Q: What does RPBE//rev-vdW-DF2 give for the surface reaction CH3CHCH_ads → CH3CCH_ads + H_ads on NiAl(110), Al/Ni termination (remark: not checked against measurements)?
A: The reaction energy at infinite separation of the adsorbed species is -0.21 eV.

Q: What does transition-state theory on r²SCAN+rVV10 give for the reaction Si-H* + SiH3(NSi2H6) → Si-SiH3* + disilazane (ligand exchange on a hydrogen-ended surface) on (2×1) dimer reconstruction of silicon (100) bearing one chemisorbed hydrogen atom on each dimer atom (calculated in a cell of 1.18 square nanometers) (remark: not checked against measurements)?
A: The log10(k_f/s⁻¹) at 300 °C starting from the adsorbed pre-reaction complex is -3.1 and the log10(k_f/s⁻¹) at 400 °C starting from the adsorbed pre-reaction complex is -0.9.

Task: estimate the r²SCAN result for a Zn atom (bonded to 4 O; 2.95 Å from the defect) at interstitial H (charge +1; as a hydroxyl; nearest metals Ga at 2.4 Å, In at 2.7 Å, In at 2.8 Å, Ga at 2.9 Å and Zn at 3.0 Å) in amorphous mixed oxide of indium, gallium and zinc in the atomic proportions 2:1:1 (remark: such values missed their lab check; a learned potential made the glass).
Answer: C_Q(⁶⁷Zn) -25.0 MHz and EFG asymmetry parameter η 0.67

Q: What does HSE give for near-interface oxygen vacancy in a-Al2O3/a-InGa3Zn2O8 (distance to interface 1 = 2.4 Å, in a-InGa3Zn2O8, nearest neighbors 2 × Ga, 2 × Zn) (remark: one site in one model)?
A: The total spin moment in charge state +2 is 0.00 μ_B and the shortest Ga-Zn internuclear distance across the vacancy with the defect in charge state +2 is 3.17 Å.

Q: What does DFT-LDA give for tetragonal (P42/nmc) Hf0.5Zr0.5O2:Al with Al at a cation-site fraction of 6.25% and compensating V_O at an O-site fraction of 1.56% (epitaxially strained to the (111) plane of the polar phase at 0% biaxial strain, in its own lowest-energy orientation, single Hf15Zr15Al2O63 SQS) (remark: not checked against measurements; the tetragonal cell is distorted, and is tetragonal only on average)?
A: The calculated band gap E_g (counting any defect levels) is 4.06 eV.

Task: estimate the GGA-PBEsol result for brittle cleavage along a (0001) sheet of Re solutes occupying Co lattice sites in Co (space group P6_3/mmc) (4.78 Re atoms/nm² (1 per 4 primitive surface cells), charge-neutral supercell, cleaved between atomic layers 1.98 Å apart).
Answer: normal traction T_n at rigid opening δ = 2.2 Å 6.05 GPa

Task: estimate the r²SCAN result for an In atom (neighbours O at 2.12, 2.13, 2.15, 2.18, 2.29 and 2.31 Å; nearest metal In at 3.11 Å; 2.67 Å from the defect) at interstitial H (charge +1; as a hydroxyl; nearest metals In at 2.6 Å, In at 2.7 Å, In at 2.8 Å, Ga at 3.0 Å and In at 3.2 Å) in amorphous mixed oxide of indium, gallium and zinc in the atomic proportions 10:1:1 (remark: such values missed their lab check, which had only other elements; a learned potential made the glass).
Answer: ¹¹⁵In quadrupolar coupling constant C_Q -73 MHz and EFG asymmetry parameter η 0.74

Q: What does DFT-LDA give for an SnS-type monolayer of SnS in its polar form (doped by two symmetric gates, carriers at 300 K, atoms held fixed) (remark: not checked against measurements; rough if the carriers fill a light pocket)?
A: The μ − E_VBM at an areal hole density of 10×10¹³ cm⁻² is -196 meV, the μ − E_VBM at an areal hole density of 3×10¹³ cm⁻² is -103 meV, the μ − E_VBM at an areal hole density of 1×10¹³ cm⁻² is -30 meV, the E_F − E_CBM at an electron doping of 1×10¹³ cm⁻² is 13 meV and the E_F − E_CBM at an electron doping of 3×10¹³ cm⁻² is 78 meV.